Calculated properties

| Crystal | System | Method | Remark | Result |
|---|---|---|---|---|
| initially bare Cu(111), then modified (added I: 4.6 per nm²) | recoil ejection of I from the surface, kick along the outward normal to the I atom, which has 3 I-Cu bonds to the surface and is outermost, 0.66 nm² cell at 0 K | r²SCAN molecular dynamics | not checked against measurements | outward E_kin of I after escape (estimate for 3.092 eV recoil) 0.02 eV; outward E_kin of I after escape (estimate for 3.262 eV recoil) 0.20 eV; outward E_kin of I after escape (estimate for 4.291 eV recoil) 1.24 eV |
| Si(100)-(2×1):H surface (one H per dimer atom) after substitution of I for H at 5.1 sites/nm² | recoil ejection of I from the surface, momentum imparted along the outward normal to the topmost atom, I, held to the surface by 1 I-Si bond, 1.18 nm² surface cell at 0 K | r²SCAN molecular dynamics | not checked against measurements | outward E_kin of I after escape (estimate for 4.136 eV recoil) 0.15 eV; outward E_kin of I after escape (estimate for 4.364 eV recoil) 0.41 eV |